Calculated properties

Compound, Space group, Method, Result
PdTiSe2, P21/c, r2SCAN+rVV10, shortest Ti–Se bond length 2.46 angstrom; shortest Pd–Se bond length 2.47 angstrom
C14H15BrN2O4, P21, r2SCAN+rVV10, shortest H–O bond length 1.00 angstrom; shortest C–H bond length 1.08 angstrom; shortest C–N bond length 1.15 angstrom; shortest C–O bond length 1.21 angstrom; smallest carbon–carbon separation d_min 1.39 angstrom; shortest C–Br bond length 1.91 angstrom
Eu3Y(PO4)4, Cm, r2SCAN meta-GGA, shortest P–O bond length 1.54 angstrom; shortest Y–O bond length 2.33 angstrom; shortest Eu–O bond length 2.35 angstrom
C2H5AgN2O5, P21/c, r2SCAN+rVV10, shortest N–H bond length 1.03 angstrom; shortest C–H bond length 1.09 angstrom; shortest O–N bond length 1.25 angstrom; shortest C–O bond length 1.26 angstrom; shortest Ag–O bond length 2.23 angstrom
Sr4Ir, Fdd2, r2SCAN meta-GGA, shortest Sr–Ir bond length 2.87 angstrom
C16H13BrO, P-1, r2SCAN+rVV10, shortest C–H bond length 1.08 angstrom; shortest C–O bond length 1.23 angstrom; smallest carbon–carbon separation d_min 1.34 angstrom; shortest C–Br bond length 1.90 angstrom
ordered Rb1.5Li0.5PuO3, C2/m, r2SCAN meta-GGA, shortest Pu–O bond length 2.23 angstrom; shortest Li–O bond length 2.38 angstrom; shortest Rb–O bond length 2.81 angstrom
YHgPb2, P4/mmm, r2SCAN meta-GGA, shortest Hg–Pb bond length 3.33 angstrom; shortest Y–Pb bond length 3.33 angstrom
SrMg4Al, Pmma, r2SCAN meta-GGA, shortest Mg–Al bond length 2.74 angstrom; shortest Sr–Al bond length 3.27 angstrom
C18H12N6NiS4, P-1, r2SCAN+rVV10, shortest N–H bond length 1.02 angstrom; shortest C–H bond length 1.08 angstrom; shortest C–N bond length 1.16 angstrom; smallest carbon–carbon separation d_min 1.38 angstrom; shortest C–S bond length 1.73 angstrom; shortest Ni–S bond length 2.15 angstrom
HoErAc2O6, P21/c, r2SCAN meta-GGA, shortest Er–O bond length 2.23 angstrom; shortest Ho–O bond length 2.24 angstrom; shortest Ac–O bond length 2.48 angstrom
Rb2CuRhBr6, P-3m1, r2SCAN+rVV10, shortest Rh–Br bond length 2.51 angstrom; shortest Cu–Br bond length 2.63 angstrom; shortest Rb–Br bond length 3.63 angstrom
Tm6PuO12, R-3, r2SCAN meta-GGA, shortest Pu–O bond length 2.06 angstrom; shortest Tm–O bond length 2.17 angstrom
BaTiS3, P21/m, r2SCAN+rVV10, shortest Ti–S bond length 2.21 angstrom; shortest Ba–S bond length 3.20 angstrom
Hf6ZnSb2, P-62m, r2SCAN meta-GGA, shortest Hf–Zn bond length 2.64 angstrom; shortest Hf–Sb bond length 2.93 angstrom
Al2SnOCl6, P21/c, r2SCAN+rVV10, shortest Al–O bond length 1.76 angstrom; shortest Al–Cl bond length 2.11 angstrom; shortest Sn–Cl bond length 2.62 angstrom